DFT results

1. InGaZnO4 (amorphous, quench rate = 3 K/ps), O atom (bonded to 1 In, 1 Ga and 1 Zn at 1.81 to 2.03 Å), pristine, quenched model 6: r2SCAN with semicore states (remark: such values missed their lab check; a learned potential made the glass) oxygen-17 quadrupolar coupling C_Q 4.89 MHz